Simulation summary

At the rev-vdW-DF2 level, the reaction CH$_3$CH$_2$I* → CH$_3$CHI* + H* on Ru(0001) precovered with 2.9 TMM per nm² (1.02 nm² cell, tmm: trimethylenemethane) (remark: further bonds break past the saddle) shows a C-H separation at the saddle point for the dissociating bond of 1.56 Å, a ν‡ (magnitude of the imaginary frequency, fixed slab) of 1030 cm-1, a q$_{Bader}$(ads) at the TS of -0.08 e and a zero-point energy contribution to the forward activation barrier of -0.17 eV.